Calculated properties

| Crystal | Case | Functional | Remark | Segregation energy from its most stable site in bulk NiSi (negative if bound) [eV] |
|---|---|---|---|---|
| interstitial O at the asymmetric 104° grain boundary (2 -3 5)/(-1 0 -1) in MnP-type NiSi | site ranked 2 of 156 from the most stable by a learned potential, 0.79 solute atoms per nm² | RPBE | not checked against measurements; may depend on the cell's size | -2.59 |